Computed values

Compound  Space group  System  Functional  εs
Rb2CdF2I2  I4/mmm  -1.5% biaxial strain in the (001) plane, other dimensions held  SOGGA  7.2